Simulation summary

Crystal & System & Theory & Remark & ²⁵Mg isotropic hyperfine coupling constant [MHz] & Anisotropic ²⁵Mg hyperfine coupling constant b (A∥ = a + 2b) [MHz] \\
\hline
MgO (magnesium oxide) & lithium at the magnesium position complexed with gallium at the magnesium position, charge -1, spin 1/2, about C2v symmetry, nucleus: Mg with 6 O at 2.05 to 2.11 Å, 4.23 Å from the atom with the most spin, mean of 2 alike & r2SCAN on HSE06 geometries & this charge is never the stable one; the isotropic part lacks core polarization & -7.05 & -0.33 \\